First-principles data

Ti2TaCo3 (space group P4/mmm), Hf substituting for Ti, 1 in 8; DFT-HSE06 (remark: doubtful: the cells may be in different spin or electronic states, so their differences needn't come from the stated change); N(E) within ~0.4 eV of E_F: 0.369 states/eV per atom; spin polarisation of the electronic states near the Fermi level: 47.19 %; total magnetization of the cell: 15.26 μ_B; maximum local spin moment: 1.715 μ_B
Pt3TeS2Se3 (space group P3m1), neutral S vacancy (site 1 of 2), 36-atom cell; rVV10; N(E) within ~0.4 eV of E_F: 0.357 states/eV per atom
Mo2Ta2S3Se5 (space group No. 156), neutral missing Se atom (V_Se) (site 1 of 5), 48-atom cell; rVV10; N(E) within ~0.4 eV of E_F: 0.457 states/eV per atom
Mo2IrRh intermetallic (space group No. 25); DFT-HSE06; N(E) within ~0.4 eV of E_F: 0.612 states/eV per atom
CaRu2P2 (space group I4/mmm), Mg substituting for Ca, 1 in 5; TM; N(E) within ~0.4 eV of E_F: 0.319 states/eV per atom
Mg4Pd2GaAl intermetallic (space group No. 187), In on the Pd site (In_Pd) (next to 3 Al and 8 Mg), 1 in 8; r2SCAN+SOC (remark: doubtful); N(E) within ~0.4 eV of E_F: 0.227 states/eV per atom
A15 Mo3Ge (space group No. 223), Li on the Mo site (Li_Mo), 1 in 24; DFT (LDA); N(E) within ~0.4 eV of E_F: 0.518 states/eV per atom
TaW5Mo6 intermetallic (space group No. 71), neutral missing Mo atom (V_Mo) (next to 2 Ta and 6 W), 24-atom cell; HSE12; N(E) within ~0.4 eV of E_F: 0.351 states/eV per atom
tantalum nickel aluminum germanide TaNi2Al2Ge (space group No. 139); DFT-PBEsol; N(E) within ~0.4 eV of E_F: 0.333 states/eV per atom; arithmetic mean of the Voigt and Reuss shear moduli: 67.15 GPa; isotropic Young's modulus in the Voigt–Reuss–Hill (VRH) scheme: 178.4 GPa; highest Gamma-point phonon wavenumber of the calculated cell: 357.3 cm^-1; Poisson's ratio (Voigt–Reuss–Hill average): 0.329; longitudinal sound velocity v_l (polycrystalline): 5.440 km/s
NiCu3 intermetallic (space group No. 166), Pt on the Cu site (Pt_Cu) (site 3 of 4), 16.7% Pt; mBEEF; N(E) within ~0.4 eV of E_F: 0.715 states/eV per atom
Mn3GeC (space group No. 140); HSE12s (remark: doubtful: the result may owe much to the strain of another method's geometry); N(E) within ~0.4 eV of E_F: 0.539 states/eV per atom; spin polarisation of the electronic states near the Fermi level: -31.12 %; maximum local spin moment: 3.609 μ_B
tantalum niobium vanadium carbide Ta4Nb3VC8 (space group No. 10); SCAN+rVV10; N(E) within ~0.4 eV of E_F: 0.359 states/eV per atom
CuNb2C MAX phase, neutral missing Nb atom (V_Nb), 32-atom cell; optB86b-vdW; N(E) within ~0.4 eV of E_F: 0.672 states/eV per atom
SrCaBi6 (space group P4/mmm), Y substituting for Sr, 1 in 4; DFT-HSE06 (remark: doubtful); N(E) within ~0.4 eV of E_F: 0.480 states/eV per atom
MgY2Ag intermetallic (space group No. 225), neutral native Ag interstitial (Ag_i), 32-atom cell; BEEF-vdW; N(E) within ~0.4 eV of E_F: 1.034 states/eV per atom
Y2NiZn7 (space group P-4m2), neutral Zn vacancy (site 5 of 5), 30-atom cell; DFT-PBEsol; N(E) within ~0.4 eV of E_F: 0.601 states/eV per atom
WTa2Nb4 intermetallic (space group No. 12); DFT-PBEsol; N(E) within ~0.4 eV of E_F: 1.192 states/eV per atom; mixing energy relative to WNb6 and WTa6 in the C2/m structure: -1.469 meV/atom
Y2AuIn8 intermetallic (space group No. 65), neutral antisite Au on the Y sublattice (Au_Y), 33-atom cell; DFT-r2SCAN; N(E) within ~0.4 eV of E_F: 0.378 states/eV per atom
La2AsSe (space group I41/amd), neutral Se vacancy, 32-atom cell; DFT-PBEsol; N(E) within ~0.4 eV of E_F: 0.496 states/eV per atom
Ti2AlSn (space group P4/mmm), Hf substituting for Ti, 1 in 16; HSEsol; N(E) within ~0.4 eV of E_F: 0.466 states/eV per atom
Pt3S2Se2Te2 (space group No. 8), neutral missing Se atom (V_Se) (site 2 of 2), 36-atom cell; r2SCAN+D3(BJ); N(E) within ~0.4 eV of E_F: 0.282 states/eV per atom
barium zinc silicide BaZn2Si2 (space group No. 139), neutral antisite Si on the Zn sublattice (Si_Zn), 25-atom cell; DFT-HSE06; N(E) within ~0.4 eV of E_F: 0.185 states/eV per atom
barium gold gallium antimonide Ba2Au4Ga3Sb (space group No. 21), La on the Ba site (La_Ba), 1 in 6; DFT-PBEsol; N(E) within ~0.4 eV of E_F: 0.509 states/eV per atom
Sn4NbS6Se4 (space group No. 156), Bi on the Se site (Bi_Se) (site 3 of 4), 1 in 12; r2SCAN+D3(BJ) (remark: doubtful: the cells may differ in a second way, such as a distortion that only some of them made, so their differences needn't come from the stated change); N(E) within ~0.4 eV of E_F: 0.174 states/eV per atom